Simulation summary

corundum (Al2O3), C_O-Cu_i pair, charge 0, C1 symmetry
functional: r2SCAN
mean distance from C to 3 Al neighbours (for the defect's C): 1.920 Å
net spin moment: 1 μB